Calculated properties

* Yb2Si2O7, film with its surfaces parallel to the (110) planes, thickness ~11 Å, S replacing the outermost O atoms: PBEsol mean NN distance 1.762 angstrom, vertical distance between the top and bottom atoms 10.67 angstrom, shortest interatomic distance between a substituted site and the remainder of the film 2.141 angstrom
* TiPdGe (F-43m), neutral Ge vacancy, 48-atom cell, from the pure elements: r²SCAN E_f 4.1 eV